[TASK] interstitial H near the interface of SiO2 on relaxed Si0.5Ge0.5(001), 1.0 Å past interface 2 into the amorphous SiO₂, for q = +1 bound to 1 Ge + 1 Si, for q = -1 bound to 1 Si (remark: one site in one model; shallow levels aren't counted): stable defect charge at EF − EV = 0, with EV that of Si₀.₅Ge₀.₅ = 1 e, q (EF at Si₀.₅Ge₀.₅ CBM) = -1 e